{"formula": "VMnCd", "sg": "I4mm, No. 107", "xc": "DFT (PBEsol)", "density of states within about 0.2 eV of the Fermi level [states/eV per atom]": 0.414, "mean Fermi velocity [10⁵ m/s]": 1.811, "shear modulus (Hill average) [GPa]": 75.35, "Young's modulus (Hill average) [GPa]": 194.7, "elastic constant C11 [GPa]": 282.8, "elastic constant C12 [GPa]": 116.5}
{"formula": "La3YSe6", "sg": "P3m1", "xc": "hybrid DFT (HSE06)", "density [g/cm³]": 5.542, "mean distance to the nearest neighbour [Å]": 2.955, "lattice constant a [Å]": 4.759, "lattice constant c [Å]": 14.96, "mean distance from the Se site to its first shell of neighbours [Å]": 3.196}
{"formula": "Ga4Te3Se", "sg": "P3m1", "case": "+2.25% shear strain between [0001] and [11-20]", "xc": "r²SCAN+D3(BJ)", "lowest optical phonon at the zone centre (negative if imaginary) [cm⁻¹]": 15.80}
{"formula": "Ag₂Au₄In", "sg": "Cm, No. 8", "xc": "optB86b-vdW", "computed band gap [eV]": 0.00}
{"formula": "NaLiSrSe₂", "sg": "P3m1, No. 156", "xc": "DFT (r2SCAN)", "static dielectric constant": 9.6}
{"formula": "ZnY₂ScC", "sg": "P4/mmm, No. 123", "xc": "r²SCAN+SOC", "density of states within about 0.2 eV of the Fermi level [states/eV per atom]": 0.772}
{"formula": "CsAlTe₂", "sg": "C2/c, No. 15", "xc": "DFT (PBEsol)", "transverse speed of sound in a polycrystal [km/s]": 1.165, "elastic Debye temperature [K]": 113.6}
{"formula": "SiGe", "sg": "P-6m2", "case": "at 1.5 GPa", "experimental value": "Si0.5Ge0.5 (alloy, amorphous): optical gap 1.45 eV (film, hydrogenated a-Si,Ge:H, about 50 at.% Ge, glow discharge, Tauc plot)", "xc": "mBJ", "computed band gap [eV]": 1.02}
{"formula": "LaAgPt₂In₂", "sg": "Cccm, No. 66", "xc": "DFT (PBEsol)", "lowest optical phonon at the zone centre (negative if imaginary) [cm⁻¹]": -61.71}
{"formula": "AlLaNi₂As₂", "sg": "P3̄m1, No. 164", "xc": "SevenNet-0 (machine-learned potential)", "volume [Å³ per atom]": 16.9}
{"formula": "V₈Pd", "sg": "I4/mmm, No. 139", "case": "pressurized to 1.5 GPa", "xc": "DFT (PBEsol)", "density of states within about 0.2 eV of the Fermi level [states/eV per atom]": 1.021}
{"formula": "MgSnAs₂", "sg": "Pna2₁, No. 33", "xc": "hybrid DFT (HSE06)", "computed smallest direct gap [eV]": 1.331}